We ran HSE06 on r2SCAN geometries on an O atom (bonded to 3 In; 3.06 Å from the defect) at an O vacancy (charge 0; the missing O was bonded to 3 In; nearest metals In at 2.0 Å, Zn at 2.2 Å, In at 2.4 Å, In at 2.5 Å and In at 2.9 Å) in amorphous In-Ga-Zn oxide (In:Ga:Zn = 5:1:3) (remark: such values missed their lab check; a learned potential made the glass; the structure isn't a minimum in HSE06; it may ionize in a larger cell) and found that its ¹⁷O QCC (C_Q) is 3.98 MHz. When the 12 O atoms (those within 4 Å of the defect) at an O vacancy (charge +2; the missing O was bonded to 3 In and 1 Zn; nearest metals In at 2.2 Å, In at 2.4 Å, Zn at 2.5 Å, In at 2.5 Å and Zn at 3.1 Å) in amorphous InGaZnO4 is calculated with r2SCAN meta-GGA (remark: not checked against measurements; a learned potential made the glass; without the cell's charged background, about 0.2 eV higher per unit of positive charge), the average O 1s XPS binding-energy shift (initial-state approximation, referenced to the same atoms without the defect) is 0.43 eV. When gaseous WHCl4⁺ (singlet, cation of: tetrachlorohydridotungsten) is calculated with B2GP-PLYP-D3(BJ)//ωB97X-D3(BJ), the relative electronic energy of the triplet (singlet = 0) is 0.89 eV. We ran RPA@PBEsol//r2SCAN+rVV10 on SiMe3Cl adsorbed on hydroxylated monoclinic HfO2(001), with 7.6 bridging OH per nm² (coverage 0.95 per nm², intact) (remark: not checked against measurements; at best metastable, as a reacted form is lower in r2SCAN+rVV10) and found that its E_slab+ads − E_slab − E_ads,free is -0.47 eV. When Mo substituting for Ru at the Σ5 (310)[001] symmetric tilt grain boundary in CsCl-type RuAl (substituting for Ru 1.2 Å from the boundary plane, one solute atom per 0.84 nm²) is calculated with r2SCAN meta-GGA (remark: not checked against measurements), the ΔE_seg from a substitutional site in bulk RuAl (negative = attractive) is 0.02 eV. We ran r2SCAN+rVV10 on polar orthorhombic (Pca21) ZrO2 with uncompensated vacancies on 1.56% of the O sites (stress-free, Zr32O63 cell) and found that its effective coordination number of zirconium is 6.6, its average bond length of Zr is 2.145 angstrom, its effective coordination number of oxygen is 3.4 and its average bond length of O is 2.144 angstrom. When the gas-phase reaction PH2(vinyl) → PH + C2H4 is calculated with transition-state theory on ωB97M(2)//PBE0-D3(BJ) (remark: not checked against measurements; the products need a change of spin), the log10 k_uni (s⁻¹) in the high-pressure limit at 200 °C is -11.9, the log10 k_uni (s⁻¹) in the high-pressure limit at 300 °C is -7.4 and the log10 k_uni (s⁻¹) in the high-pressure limit at 400 °C is -4.3. When a pair made of B substituting for C and B substituting for C (B_C–B_C) in 4H-silicon carbide (space group P63mc, hexagonal) (4H polytype, charge +1, spin 1/2, on the quasi-cubic site of C and the quasi-cubic site of C, about C1 symmetry, nucleus: Si with 2 C at 1.83 to 1.84 Å and 2 B at 1.97 to 1.98 Å, 1.98 Å from the atom with the most spin) is calculated with PBEsol on HSE06 geometries (remark: probably depends on the cell's size), the net spin within the atom's Voronoi cell is 0.009 electrons. We ran r2SCAN-D4//rev-vdW-DF2 on solid Sc(C5HMe4)2(BH4) (C5HMe4 has SMILES Cc1c(C)c(C)[cH-]c1C) (molecular crystal, space group P21/c, 4 formula units per primitive cell) (remark: the same calculation in rev-vdW-DF2 missed its lab check on differences between like compounds) and found that its vibrationless sublimation energy Δ_subE at 0 K is 115.0 kJ mol⁻¹, its enthalpy of sublimation at 298 K, estimated as the static sublimation energy minus 2RT is 110.0 kJ mol⁻¹ and its DFT-D4 dispersion term in the electronic sublimation energy is 73.9 kJ mol⁻¹. We ran optB88-vdW//rev-vdW-DF2 on the reaction cyclo[C(CCH)CHCHCHCHCH]* → cyclo[C(CCH)CCHCHCHCH]* + H* on Mo(110) precovered with 10.7 O per nm² (1.12 nm² cell) (remark: the same calculation in rev-vdW-DF2 missed its lab check on clean surfaces' barriers; the layer rearranges into a higher form than its reference, and a lower one may exist; the layer rearranges into a lower form than its reference; the layer has a lower arrangement that the search missed) and found that its ETS − E(separately adsorbed products) is 1.05 eV. When 4H-SiC (P63mc) with In on 6.25% of the Si sites (3.0×10²¹ cm⁻³) (periodic array of neutral dopants, site beside 4 C (hexagonal), at the undoped r2SCAN lattice, site symmetry 3m, no spin-orbit coupling) is calculated with r2SCAN meta-GGA (remark: not checked against measurements; another form is close in energy, and other methods may prefer it; its carriers are neither clearly free nor bound), the shift on doping of the fourth-lowest level into which the conduction band edge splits (minority spin) is 0.588 eV and the spectral weight of the fourth-lowest level into which the conduction band edge splits (minority spin) is 9 %. We ran r2SCAN+rVV10 on Ca/Si co-doped zinc-blende GaN (25% Ca and 25% Si, as fractions of cation sites) (stress-free, one quasi-random Ga24Ca12Si12N48 cell) and found that its cell volume divided by the number of cation sites is 24.09 Å3. We ran RPA@PBEsol//r2SCAN+rVV10 on SiMe3(OMe) adsorbed on bare TiN(100) (coverage 0.86 per nm², intact) (remark: not checked against measurements) and found that its E_slab+ads − E_slab − E_ads,free is -0.76 eV. When sphalerite-type AlN with Sc occupying 12.5% of the cation sublattice (stress-free, one quasi-random Al42Sc6N48 cell) is calculated with HSE06 on r2SCAN+rVV10 geometries (remark: not checked against measurements), the valence band top measured from that of the wurtzite phase, using anion alignment is -0.24 eV and the conduction band minimum relative to that of the wurtzite phase, anion-aligned is -1.21 eV. We ran r2SCAN on r2SCAN+rVV10 geometries on an O atom (bonded to C, and to 2 W of the surface) of intact adsorbed EtCOOH on bare W(110) (coverage 0.88 per nm²) and found that its O Bader charge (ground state) is -1.16 e, its final-state partial charge on O from Bader analysis, including the charge of the core hole is -0.76 e and its Bader electrons gained by the adsorbate upon core-hole creation (overestimates the charge transfer) is 0.58. We ran r2SCAN meta-GGA on Al at the Σ5 (310)[001] symmetric tilt grain boundary in fcc Rh (substituting for Rh 2.3 Å from the boundary plane, one solute atom per 0.91 nm²) (remark: this method missed its lab check) and found that its impurity segregation energy with respect to the substitutional position in bulk Rh (negative = attractive) is -0.01 eV. When the aqueous half-reaction [MoO2F2(OH)]⁻ + H⁺ + e⁻ ⇌ [MoOF2(OH)2]⁻ is calculated with PBE0-D3(BJ)/SMD//B3LYP-D4 with no outer waters (remark: the same calculation in ωB97M-V/SMD missed its lab check; the method's mean absolute error on like measurements is 0.38 V), the E°_red (vs. SHE) is 0.21 V. We ran HSE06 on r2SCAN+rVV10 geometries on Ca/Hf co-doped zinc-blende Al0.75Sc0.25N (2.08% Ca and 2.08% Hf, as fractions of cation sites) (stress-free, one quasi-random Al34Sc12HfCaN48 cell) (remark: not checked against measurements) and found that its valence band top measured from that of the wurtzite phase, using anion alignment is 0.28 eV and its conduction band minimum relative to that of the wurtzite phase, anion-aligned is -0.94 eV. We ran ωB97M-V//r2SCAN+rVV10 on the etch step (*Si)2(*SiH)SiH + H2O(g) + H2O(g) → (*Si)(*SiH)SiH(OH) + *SiH + H2O(g) (H2O breaking the Si-Si back bond, with a second H2O as the proton's relay) on (2×1)-reconstructed Si(100) carrying one H on every dimer atom (1.18 nm² cell) (remark: not checked against measurements) and found that its ΔEco-ads of the two molecules prior to reaction (negative means binding) is -0.68 eV, its ΔE (separated reactants → separated products) is -0.11 eV, its energy of the adsorbed product state with respect to the separated reactants is -0.52 eV and its energy to desorb the gaseous product is 0.41 eV. We ran HSE06 hybrid DFT on Au3Zn (R2) (r2SCAN structure, axes c < b < a) and found that its Sharvin conductance per unit area through the (001) plane is 0.362 ×10¹⁵ S/m², its Sharvin conductance per unit area through the (100) plane is 0.308 ×10¹⁵ S/m², its Sharvin conductance per unit area through the (010) plane is 0.372 ×10¹⁵ S/m², its Sharvin conductance per unit area through the (110) plane is 0.372 ×10¹⁵ S/m², its Sharvin conductance per unit area through the (101) plane is 0.362 ×10¹⁵ S/m² and its Sharvin conductance per unit area through the (011) plane is 0.381 ×10¹⁵ S/m². We ran harmonic transition-state theory on RPBE//rev-vdW-DF2 on the reaction SiCl3* → SiCl2* + Cl* on Co/Si-terminated CoSi2(110) and found that its log10 of the forward rate coefficient in s⁻¹ at 200 °C is 10.7, its log10 of the forward rate coefficient in s⁻¹ at 300 °C is 11.0, its log10 of the forward rate coefficient in s⁻¹ at 400 °C is 11.2 and its log10(k_rev/s⁻¹) at 300 °C, per site at unit coverages is 11.1. We ran HISS on an interstitial C defect in the near-interface region of a SiO2/4H-SiC(11-20) stack (0.9 Å into the 4H-SiC from interface 1, bonded to 1 C + 2 Si at charge +2, bonded to 1 C + 3 Si at charge -2) (remark: one site in one model; the defect moves or rebonds away from this site; the same calculation in HSE06 missed its lab check) and found that its (+2/+1) charge transition level above the VBM of 4H-SiC is 0.04 eV. We ran r2SCAN ΔSCF on HSE06 geometries on a Si atom (bonded to 4 O at 1.56 to 1.88 Å; 2.9 Å from the defect's centre; 4.9 Å into the amorphous SiO2 from the interface) at an O vacancy (charge +2; 4.4 Å into the amorphous SiO2 from the interface) in a stack of a-SiO2 on a-InGaZnO4 (model 2) (remark: atoms' shifts narrowly missed their lab check; one small model of the interface; not converged with the cell's size; a final state kept from drawing electrons into an empty level; the frozen core made Si's shifts 12% too large in test molecules) and found that its Si 2p chemical shift from the average binding energy in the bulk-like region of the amorphous SiO2 in the absence of the defect is 2.29 eV. We ran r2SCAN+rVV10//rev-vdW-DF2 on the reaction (Cp)* → CHCHCHCHCH* on Si-terminated NiSi2(111) (remark: not checked against measurements) and found that its reaction energy for separately adsorbed reactants and products is 0.29 eV. When the reaction HfI4 → HfI3* + I* on a-MoO3 with 4.1 OH/nm² (Mo native oxide model) (1.46 nm² cell) is calculated with rev-vdW-DF2//r2SCAN+rVV10 (remark: not checked against measurements; one patch of a glass that a learned potential made; the path is probably at a poor site), the reaction energy before product desorption, relative to the separated reactants is -1.18 eV. When the elementary step C2H5* + * → CH3CH* + H* on Al3Ta(110) with Al termination is calculated with r2SCAN+rVV10//rev-vdW-DF2 (remark: the same calculation in rev-vdW-DF2 missed its lab check), the ETS − EIS, with the adsorbed reactant as initial state is 1.54 eV. We ran ωB97M-V//PBE0-D3(BJ) on the gas-phase reaction PtCl2(PMe3)2 → PtCl2(PMe3) + PMe3 (remark: not checked against measurements) and found that its bond dissociation energy at 298 K (as an enthalpy) is 209.7 kJ mol⁻¹, its Gibbs free energy of reaction at 298 K and 1 bar is 155 kJ mol⁻¹, its Gibbs free energy of reaction at 500 K and 1 bar is 117 kJ mol⁻¹ and its Gibbs free energy of reaction at 700 K and 1 bar is 79 kJ mol⁻¹. When the gas-phase dissociation MoO2(NEt2) → MoO2 + NEt2 is calculated with PBE0-D3(BJ)//ωB97X-D3(BJ) (remark: not checked against measurements), the ΔE_diss(0 K) is 3.79 eV. We ran r2SCAN+rVV10 on perovskite SrTiO3 with 1 Zn for Sr in 8 formula units (stress-free, space group Amm2) (remark: not checked against measurements) and found that its maximum O displacement from the ideal position is 0.38 angstrom. We ran ωB97M-V//ωB97X-D3(BJ) on the gas-phase dissociation HfCl3(NHMe) → HfCl3 + NHMe (remark: not checked against measurements) and found that its ΔE_diss(0 K) is 4.42 eV. We ran DFT (PBEsol) on monoclinic P21/c ZrO2 with 3.12% cation-site Ca doping and 1.56% of O sites vacant for charge compensation (clamped to the polar phase's (111) plane at +1% biaxial strain, in its own lowest orientation, one quasi-random Zr31CaO63 cell) (remark: not checked against measurements) and found that its ΔE vs. polar Pca21 film is 18.4 meV per formula unit. When an Al atom (bonded to 3 N of the surface) of reacted AlCl3 (split into Al (on N) and 3 × Cl (on Si)) on beta-Si3N4 (0001) (clean surface) (coverage 0.67 per nm²) is calculated with PBEsol ΔSCF on r2SCAN+rVV10 geometries (remark: its lab check passed, but had no case like this; the surface is metastable, as it has a lower form; its calibration, in a metal, may not carry over; other products may be lower), the Al 2p3/2 BE (vs. E_vac of the adsorbate-free surface, one-point calibration to experiment) is 80.48 eV.